Within harmonic transition-state theory on r2SCAN+rVV10//rev-vdW-DF2, the reaction SiCl2* → SiCl* + Cl* on Si-terminated Mo3Si(110) precovered with 4.4 Cl per nm² (1.35 nm² cell) (remark: the same calculation in rev-vdW-DF2 missed its lab check on clean surfaces' barriers) is found to have a log10 k_fwd (s⁻¹) at 200 °C of 7.3, a log10 k_fwd (s⁻¹) at 300 °C of 8.3, a log10 k_fwd (s⁻¹) at 400 °C of 9.0 and a log10 k_b (s⁻¹ per site, unit coverages) at 300 °C of 6.8.
The Cr(Ti) defect in rutile (titanium dioxide) (charge -1, spin 3/2, about D2h symmetry, nucleus: O with 2 Ti at 1.89 to 1.94 Å and 1 Cr at 1.98 Å, 1.98 Å from the atom with the most spin, mean of 4 alike) was studied in r2SCAN on HSE06 geometries (remark: in a test radical the isotropic part was over 25% off the all-electron value), where its isotropic hyperfine interaction with the oxygen-17 nucleus equals 0.83 MHz and its uniaxial hyperfine constant b of the oxygen-17 nucleus (A∥ = a + 2b) equals 0.97 MHz.
gaseous NbF3(OiPr) (name: trifluoro(isopropoxo)niobium) was studied in ωB97M-V//ωB97X-D3(BJ) (remark: not checked against measurements), where its adiabatic ionisation potential (AIP) equals 6.90 eV.
Within HISS + transition-state theory with r2SCAN prefactors, F_i defect in amorphous In-Ga-Zn oxide, cation ratio In:Ga:Zn = 5:1:6 (mean over sites) (remark: a learned potential made the glass; not checked against measurements; a lower hop is often missed; one hop doesn't show how mobile it is) is found to have a log10 of the lowest-barrier F jump rate, s⁻¹, charge state -1, T = 100 °C of -0.4, a log10 of the lowest-barrier F jump rate, s⁻¹, charge state -1, T = 250 °C of 3.5 and a log10 of the lowest-barrier F jump rate, s⁻¹, charge state -1, T = 400 °C of 5.6.